Within r2SCAN, substitutional W on the Zr site (W_Zr) in rocksalt zirconium monocarbide (space group Fm3̄m) (1 in 16) is found to have a density of states within about 0.4 eV of the Fermi level of 0.178 states/eV per atom.
Within EAM (force field), Ag1 Al2 Ni1 (space group R3m) (remark: doubtful: it relaxed to a cell whose proportions differ from the given one's by over 8%) is found to have a volume of 15.5 Å³ per atom.
Within PET-MAD-S 1.6 (machine-learned potential), the (1 0 0) surface plane of ordered W₀.₅Mo₀.₅N (space group Pnnm) (7.3 Å film) is found to have a surface energy of 2.23 J/m².
Ge4 Mo1 Si4 W3 (space group I4mm) was studied in AM05, where its density of states within about 0.4 eV of the Fermi level equals 0.185 states/eV per atom.
The (112̄0) surface plane of potassium hexafluorobromate (space group R3̄) (7.6 Å film) was studied in PBEsol, where its surface energy equals 0.04 J/m².
Within PET-OMat-S+D3(BJ) (machine-learned potential), Al1 In1 K2 Te4 (space group I4̄2m) is found to have a formation energy of -0.74 eV per atom.
Within HSEsol, a sheet of Mo1 Se1 Te1 (space group Pmn2₁) (2 layers) (remark: doubtful) is found to have an electron affinity of 5.00 eV.
The (100) surface of LiGaS2 (space group Pna21) (6.5 Å film) was studied in PBE+D3(BJ), where its electron affinity equals 3.56 eV.
Within PBE, the (1 0 0) surface plane of Co1 Cu1 (space group C2/m) (8.2 Å film) is found to have a surface energy of 1.53 J/m².
Neutral Zn on the Ag site (Zn_Ag) in Ag3 Zn1 (space group Pm3̄m) (32-atom cell) was studied in PBEsol, where its density of states within about 0.4 eV of the Fermi level equals 0.279 states/eV per atom.
Within WC, the (1 0 0) surface plane of Re1 Si4 Ta1 (space group C2/m) (15.8 Å film) (remark: doubtful: it includes the strain energy of another functional's geometry) is found to have a surface energy of 2.38 J/m².
Mo1 Re3 S4 Te4 (space group R3m) was studied in r2SCAN, where its lattice constant a equals 7.142 Å and its lattice constant c equals 17.84 Å.
Within SCAN, the (0 1 0) surface plane of Cd2 S2 Se1 Zn1 (space group Imm2) (12.2 Å film) is found to have an electron affinity of 4.11 eV.
Within PBE, As substituting for P in β-Li3PO4 (space group Pmn21) (1 in 4) is found to have a substitution energy of 3.98 eV.
Within LDA+U, substitutional N on the O site (N_O) (site 6 of 8) in Hf1 O8 Ti1 Zr2 (space group Pm) (1 in 16) (remark: doubtful) is found to have a net spin moment of the cell of 1 μB and a largest spin moment on one atom of 0.721 μB.
The (010) surface of PdPt5Ge3 (space group Amm2) (5.9 Å film) was studied in PBEsol, where its surface energy equals 1.61 J/m².
A neutral vacant O site (Va_O) (next to 1 Ge, 1 Si and 1 Sn) in Ge2 O8 Si1 Sn1 (space group Cmmm) (24-atom cell) was studied in HSE06@PBE, where its calculated widest gap near the Fermi level equals 2.764 eV and its calculated gap between filled and empty levels equals 2.764 eV.
Substitutional Ge on the P site (Ge_P) (site 2 of 5) in In7 N2 P5 (space group Cm) (20% Ge) was studied in PBE, where its calculated gap between filled and empty levels equals 0.000 eV.
Within rSCAN, B1 Be1 Ti1 (space group P6̄m2) is found to have a density of states within about 0.2 eV of the Fermi level of 0.367 states/eV per atom and a mean Fermi velocity of 5.113 10⁵ m/s.
The (112̄0) surface plane of Al2 Ge2 Y1 (space group P3̄m1) (8.5 Å film) was studied in LDA (remark: doubtful: it includes the strain energy of another functional's geometry), where its surface energy equals 1.21 J/m².
Hf substituting for Bi in K2AgBiSb2 (space group P-4m2) (1 in 4) was studied in PBE, where its substitution energy equals -1.54 eV.
Within PBE, Al4 Mg1 O8 Zn1 (space group F4̄3m) is found to have a static dielectric constant of 8.9.
Ge1 Mg1 O6 Sn1 Ti1 (space group R3) was studied in PBE, where its elastic constant C44 equals 44.47 GPa, its highest zone-centre vibration of the computed cell equals 723.0 cm⁻¹, its energy of mixing from MgGeSn2O6 and MgGeTi2O6 in the R3 structure equals 8.999 meV/atom, its Poisson's ratio (Hill average) equals 0.268, its longitudinal speed of sound in a polycrystal equals 5.991 km/s and its transverse speed of sound in a polycrystal equals 3.374 km/s.
The (1 1 0) surface plane of ordered W₀.₂₅Mo₀.₇₅ (space group Cmme) (7.8 Å film) was studied in PBE, where its work function equals 4.25 eV.